Simulation summary

r2SCAN meta-GGA predicts that an excess helium atom in a-TiN (in one cell, at the most stable site, with nearby atoms Ti 2.08, N 2.34, N 2.36, Ti 2.40, Ti 2.53 Å away) (remark: a learned potential made the glass) has a He vibrational frequency (frozen host, lowest of three modes) of 288 cm-1, a median of the three helium vibration frequencies in the frozen-host approximation of 444 cm-1 and a ν_max of the three He modes (host fixed) of 498 cm-1.